First-principles data

Q: What does r2SCAN give for neutral interstitial bismuth (Bi_i) in BiCoLa2Ca in P4/mmm, #123 (30-site supercell)?
A: The maximum host-atom displacement is 0.526 Å.

Q: What does r2SCAN give for neutral interstitial potassium (K_i) in AuKRbP in Amm2, #38 (32-site supercell)?
A: The maximum host-atom displacement is 1.444 Å.

Q: What does r2SCAN give for a neutral tellurium monovacancy (V_Te) (site 1 of 4) in Cd2BeMgTe4 in Cm, #8 (48-site supercell)?
A: The maximum host-atom displacement is 1.248 Å.

Task: estimate the r2SCAN result for a neutral interstitial hydrogen atom (H_i) in Nb3C2 in R-3c, #167 (40-site supercell).
Answer: maximum host-atom displacement 0.035 Å

Task: estimate the r2SCAN result for a neutral interstitial hydrogen atom (H_i) in ordered Cd0.375Zn0.625Se in Pmm2, #25 (32-site supercell).
Answer: maximum host-atom displacement 0.145 Å

Task: estimate the r2SCAN result for neutral interstitial palladium (Pd_i) in palladium sesquioxide in Cmmm, #65 (30-site supercell).
Answer: maximum host-atom displacement 1.229 Å

Q: What does r2SCAN give for a neutral O interstitial in Mg2HgZn2Se5 in Cm (30-atom cell)?
A: The maximum host-atom displacement is 0.653 Å.

Q: What does r2SCAN give for a neutral Ru interstitial in hcp Ru in P63/mmc (36-atom cell)?
A: The maximum host-atom displacement is 0.368 Å.

Task: estimate the PBEsol result for a neutral interstitial helium atom (He_i) in Au12Ba in C2/m, #12 (26-site supercell).
Answer: maximum host-atom displacement 0.828 Å

Task: estimate the r2SCAN result for a neutral interstitial boron atom (B_i) in InCa6O8 in Fm-3m, #225 (30-site supercell).
Answer: maximum host-atom displacement 0.855 Å

Q: What does r2SCAN give for a neutral O interstitial in Ca2Mg3Zn in R-3m (24-atom cell)?
A: The maximum host-atom displacement is 0.181 Å.

Task: estimate the r2SCAN result for a neutral interstitial oxygen atom (O_i) in SnPb2S2Se in Pm, #6 (24-site supercell).
Answer: maximum host-atom displacement 0.650 Å

Q: What does r2SCAN give for a neutral In vacancy (site 2 of 2) in Sc2In3GaN6 in C2/m (36-atom cell) (remark: doubtful: the cells may differ in a second way, such as a distortion that only some of them made, so their differences needn't come from the stated change)?
A: The maximum host-atom displacement is 0.306 Å.

Task: estimate the HSE06 result for a neutral O interstitial in CdZn7S7Se in P3m1 (48-atom cell).
Answer: maximum host-atom displacement 0.526 Å

Task: estimate the r2SCAN result for a neutral F interstitial in CdZnO2 in Cmmm (32-atom cell).
Answer: maximum host-atom displacement 1.541 Å

Task: estimate the r2SCAN result for a neutral interstitial boron atom (B_i) in GaZnMn2 in P4/mmm, #123 (32-site supercell).
Answer: maximum host-atom displacement 0.208 Å